Calculated properties

| Crystal | Symmetry | Case | Functional | Result | measured |
|---|---|---|---|---|---|
| TlSrI3 | No. 62 | - | r²SCAN+rVV10 | calculated band gap 3.70 eV | - |
| Sb2O3 (antimony trioxide) | No. 14 | - | r2SCAN | theoretical density 5.25 g/cm3; energy relative to competing phases 13 meV atom⁻¹; crystal binding energy relative to isolated atoms 4.08 eV per atom | Sb2O3 (phase not stated): density = 5.75 g/cm³ (specific gravity of pigment), cohesive energy = 4.14 eV per atom (heats of formation) |
| Cs2AgBiI6 (cesium silver bismuth iodide) | No. 87 | - | r2SCAN | theoretical density 5.03 g/cm3; energy relative to competing phases 15 meV atom⁻¹; crystal binding energy relative to isolated atoms 2.42 eV per atom | - |
| KCu2O2 | No. 63 | - | HSE06 | E_f -0.88 eV per atom | - |
| RbCu2Br3 | No. 63 | - | r2SCAN | V/N 28.5 Å3/atom | - |
| Sr3RuO6 | P21/c | - | r2SCAN | V/N 14.6 Å3/atom | - |
| Sc2Ir3Si5 | No. 72 | - | r2SCAN | theoretical density 8.52 g/cm3; energy relative to competing phases 20 meV atom⁻¹; crystal binding energy relative to isolated atoms 6.21 eV per atom; DOS at the Fermi level 0.34 per eV per atom | - |
| AgF2 (silver(II) fluoride) | No. 64 | bands: r2scan | constrained RPA (on r²SCAN's bands without spin) | partially screened Coulomb interaction U of the frontier d bands (cRPA) 3.1 eV; U/W for the frontier d manifold in the constrained random-phase approximation 1.77; ion-to-ion electron-transfer cost over the orbitals' spread due to hopping 1.84 | - |